When Sc6FeTe2 (P-62m) is calculated with r²SCAN, the volume is 22.0 Å³/atom.
We ran r2SCAN+rVV10 on HfTl<sub>2</sub>I<sub>5</sub>Cl (I4mm, tetragonal) and found that its volume is 37.9 Å³/atom.